Task: estimate the HSE12s result for the (100) surface of AgCd2AlO4 (I-42m) (10.1 Å film).
Answer: theoretical lowest direct band-gap energy E_dir 1.797 eV

Task: estimate the HSE06 result for an ultrathin sheet of ordered GeSe0.5Te0.5 (Pmc21, orthorhombic) (1 layer).
Answer: theoretical lowest direct band-gap energy E_dir 1.288 eV